[DFT (PBEsol)] Cl substituting for Ni at the Σ3 (112)[1-10] symmetric tilt grain boundary in CsCl-type NiAl, solute concentration per unit boundary area: 1.24 nm⁻² (remark: not checked against measurements): most-stable-site segregation energy, bulk NiAl same-site reference, negative when bound = -0.54 eV